DFT results

CO adsorbed on the Mo(110) surface with 12.5 preadsorbed CO per nm², 1.12 nm² cell; r2SCAN+rVV10//rev-vdW-DF2 (remark: the same calculation in rev-vdW-DF2 missed its lab check on clean surfaces); energy of adsorption (negative = exothermic) -1.55 eV; weakening of adsorption relative to the clean surface (positive if weaker) 0.61 eV